DFT results

formula, method, forward barrier of the O + H step [eV], OH + H reaction barrier [eV]
−2% strained Ir/Pt/Ag(111) surface at a temperature of 50 °C and a pressure of 100 Pa, RPBE, 1.39, 0.79